bare Ru(0001), C atom (in C14H16Ru; bonded to H, 2 C and Ru; one of 5 alike) of reacted Ru(EtCp)2 (split into C14H16Ru (on Ru) and 2 × H (on Ru)), coverage 0.99 per nm²
functional: r2SCAN ΔSCF on r2SCAN+rVV10 geometries
remark: not checked against measurements; other products may be lower
C 1s core-level shift (CLS), vacuum-aligned by adding the adsorbate-free surface's work function, referenced to C bonded to H, 2 C and Ru in an isolated Ru(EtCp)2 molecule (heavy-neighbour distances 1.43, 1.43 and 2.18 Å): -0.41 eV
initial-state part of the C 1s shift (relative to C bonded to H, 2 C and Ru in gaseous Ru(EtCp)2, 1.43, 1.43 and 2.18 Å from its heavy neighbours, after adding the adsorbate-free surface's work function): 1.86 eV
final-state (screening) part of the C 1s shift (relative to C bonded to H, 2 C and Ru in gaseous Ru(EtCp)2, 1.43, 1.43 and 2.18 Å from its heavy neighbours, after adding the adsorbate-free surface's work function): -2.27 eV

(-111)-oriented monoclinic HfO2 after surface hydroxylation (2.3 × 10¹⁴ terminal and 2.3 × 10¹⁴ bridging OH groups/cm²), C atom (bonded to H and 2 C; one of 5 alike) of intact adsorbed SiPh(OMe)3, adsorption density 0.76 nm⁻²
functional: PBEsol ΔSCF on r2SCAN+rVV10 geometries
remark: not checked against measurements
core-level C 1s binding-energy shift (relative to C bonded to H and 2 C in gaseous SiPh(OMe)3, 1.39 and 1.39 Å from its heavy neighbours): -0.82 eV

am-SiO2 with a surface OH concentration of 4.1 per nm², C atom (in C7H18NSi, which has no bond to the surface; bonded to 2 H, N and C; one of 2 alike) of reacted trimethyl(pyrrolidino)silane (turned into C7H18NSi (with H from the slab, with no bond to the surface)), adsorption density 0.69 nm⁻²
functional: HSE06 ΔSCF on r2SCAN+rVV10 geometries
remark: not checked against measurements; one small patch, and a learned potential made the glass; the surface is metastable, as it has a lower form; other products may be lower
core-level C 1s binding-energy shift (relative to C bonded to 2 H, N and C in gaseous SiMe3(NC4H8)): 0.74 eV

clean (100) surface of TiN, C atom (bonded to 3 H and O) of intact adsorbed SiMe3(OMe), adsorption density 0.86 nm⁻²
functional: r2SCAN ΔSCF on r2SCAN+rVV10 geometries
remark: not checked against measurements; the hole is probably overscreened in this small cell
core-level C 1s binding-energy shift (relative to C bonded to 3 H and O in gaseous SiMe3(OMe), after adding the adsorbate-free surface's work function): -1.64 eV
final-state (screening) part of the C 1s shift (relative to C bonded to 3 H and O in gaseous SiMe3(OMe), after adding the adsorbate-free surface's work function): -2.35 eV

clean (110) surface of tungsten, C atom (in CH3; bonded to 3 H, and to 3 W of the surface) of reacted Pt(MeCp)Me3 (split into C8H13Pt (on W) and CH3 (on W)), adsorption density 0.88 nm⁻²
functional: RPBE ΔSCF on r2SCAN+rVV10 geometries
remark: not checked against measurements; other products may be lower
C 1s XPS chemical shift vs. C bonded to 3 H and Pt in gas-phase (MeCp)PtMe3 (adsorbate-free surface work function added): -0.42 eV

amorphous Al2O3 with 7.2 OH per nm², C atom (bonded to 3 H and Ga; one of 3 alike) of intact adsorbed GaMe3, coverage 0.90 per nm²
functional: r2SCAN ΔSCF on r2SCAN+rVV10 geometries
remark: not checked against measurements; one small patch, and a learned potential made the glass; the surface is metastable, as it has a lower form; a bond of the surface opens
E_B(C 1s) − E_B(C 1s, C bonded to 3 H and Ga in gas-phase GaMe3): -1.40 eV
initial-state part of the C 1s shift (relative to C bonded to 3 H and Ga in gaseous GaMe3): -0.60 eV
final-state (screening) part of the C 1s shift (relative to C bonded to 3 H and Ga in gaseous GaMe3): -0.80 eV

diamond cubic Si in Fd-3m, Bi on Si's site next to C on Si's site, charge +1, atom: C with 3 Si at 1.99 Å and 1 Bi at 2.40 Å, part of the defect
functional: r2SCAN ΔSCF
remark: such values missed their lab check; one k-point can split like atoms by about 0.3 eV; less sure, as charge may have moved towards the hole
C 1s core-level shift with respect to C_Si in the 0 charge state: 0.25 eV
final-state screening term in ΔE_B(C 1s) relative to C_Si(q = 0): -0.23 eV

clean (10-10) surface of AlN, C atom (in C2H6N; bonded to 3 H and N; one of 2 alike) of the adsorbed product of the step SiMe3(NMe2) → SiMe3* + NMe2*, adsorption density 1.08 nm⁻²
functional: PBEsol ΔSCF on r2SCAN+rVV10 geometries
remark: not checked against measurements; the product may have lower forms
C 1s core-level shift relative to C bonded to 3 H and one N in gas-phase SiMe3(NMe2): -1.19 eV

clean (110) surface of molybdenum, C atom (bonded to 3 H and Si; one of 2 alike) of intact adsorbed SiMe2(NMe2)2, adsorption density 0.89 nm⁻²
functional: r2SCAN ΔSCF on r2SCAN+rVV10 geometries
remark: not checked against measurements; at best metastable, as a reacted form is lower; the hole is probably overscreened in this small cell
C 1s core-level shift relative to C bonded to 3 H and Si in gas-phase SiMe2(NMe2)2 after adding the work function of the adsorbate-free surface: -0.21 eV
final-state (screening) part of the C 1s shift (relative to C bonded to 3 H and Si in gaseous SiMe2(NMe2)2, after adding the adsorbate-free surface's work function): -2.32 eV

clean p(2×2)-reconstructed Si0.5Ge0.5(100) surface with asymmetric dimers, C atom (in C4H12NSi; bonded to 3 H and N; one of 2 alike) of reacted SiMe2(NMe2)2 (split into C4H12NSi (on Ge and Si) and C2H6N (on Si)), adsorption density 0.82 nm⁻²
functional: PBEsol ΔSCF on r2SCAN+rVV10 geometries
remark: not checked against measurements; one random arrangement of the alloy; other products may be lower
change in C 1s binding energy from that of C bonded to one N and 3 H in bis(dimethylamino)dimethylsilane vapour: -0.18 eV

clean (110) surface of NiAl, C atom (bonded to 2 H, N and C; one of 2 alike) of intact adsorbed HNEt2, adsorption density 1.08 nm⁻²
functional: r2SCAN ΔSCF on r2SCAN+rVV10 geometries
remark: not checked against measurements; the hole is probably overscreened in this small cell
core-level C 1s binding-energy shift (relative to C bonded to 2 H, N and C in gaseous HNEt2, after adding the adsorbate-free surface's work function): -0.41 eV
final-state (screening) part of the C 1s shift (relative to C bonded to 2 H, N and C in gaseous HNEt2, after adding the adsorbate-free surface's work function): -2.10 eV

bare Co(0001), C atom (in C10H8Co; bonded to H, 2 C and Co; one of 8 alike) of reacted CoCp2 (split into C10H8Co (on Co) and 2 × H (on Co)), coverage 1.19 per nm²
functional: RPBE ΔSCF on r2SCAN+rVV10 geometries
remark: not checked against measurements; other products may be lower
E_B(C 1s) + Φ(adsorbate-free surface) − E_B(C 1s of C bonded to 4 H in gas-phase CH4): -1.48 eV